Calculated properties

Calculations on gaseous SiMe3(hfac)⁻ (doublet, anion of: (hexafluoroacetylacetonato)trimethylsilane) with ωB97X-D3(BJ) yield a smallest C–Si–O bond angle of 74 deg, a largest C–Si–O bond angle of 175 deg and an O–Si–O valence angle of 69 deg.